First-principles data

Task: estimate the HSE06+D3 result for LiYBr4 (space group P2/m).
Answer: lattice parameter a 6.811 Å, unit-cell parameter b 4.074 Å, lattice parameter c 6.918 Å, calculated density 3.784 g/cm^3, average nearest-neighbour interatomic distance 2.768 Å and angle β between the conventional lattice vectors a and c 108.2 °